Task: estimate the HSE06+D3(BJ) result for an O dangling bond (backed by two Hf) with F in place of the O near the interface of amorphous HfO2 on monolayer WSe2 (1.0 Å into the amorphous HfO2 from interface 2) (remark: one site in one model; not checked against measurements).
Answer: passivation reaction energy (negative if exothermic) exchanging atoms with F2 molecules and O2 molecules (Fermi level at mid-gap of monolayer WSe2) -1.45 eV